Simulation summary

PBEsol predicts that Sb on Ga's site in ZnInGaO4 (R3m) (ordered model, neutral) (remark: its small supercell probably lowers the symmetry) has a distance from Sb to O (the 5th nearest O) of 2.14 Å and a stretching force constant between Sb and O (the 5th nearest O) of 5.0 eV/Å².